{"compound": "MoO2Br2/CH3CH2OH thermal ALD process for Mo on Mo(110)", "system": "doses: 10 Pa for 2 s then 100 Pa for 10 s, with 5 s purges", "method": "a mean-field microkinetic model on optB88-vdW//rev-vdW-DF2 (worse than guessing on published processes)", "remark": "this model missed its lab check; saturation is unsure, as dense layers rebuild the surface; no growth of Mo, with solid MoO2 favoured; that may be false, as this functional puts deposition too far uphill", "net number of Mo atoms deposited per unit area per cycle at 300 °C [atoms/nm²]": 0.00}
{"compound": "thermal ALD of MoSi2 on Si-terminated tetragonal MoSi2(112) from MoH2Cp2, then Si2H6", "system": "doses: 10 Pa for 2 s then 100 Pa for 10 s, with 5 s purges", "method": "a mean-field microkinetic model on optB88-vdW//rev-vdW-DF2 (worse than guessing on published processes)", "remark": "this model missed its lab check; growth from the precursor alone may be false; the model has no sink for the precursor's carbon, so any that stays limits growth; saturation is unsure, as dense layers rebuild the surface; no growth of MoSi2; that may be false, as this functional puts deposition too far uphill", "net number of Mo atoms deposited per unit area per cycle at 100 °C [atoms/nm²]": 0.00, "net number of Si atoms deposited per unit area per cycle at 100 °C [atoms/nm²]": 0.00, "net number of Mo atoms deposited per unit area per cycle at 200 °C [atoms/nm²]": 0.00, "net number of Si atoms deposited per unit area per cycle at 200 °C [atoms/nm²]": 0.00}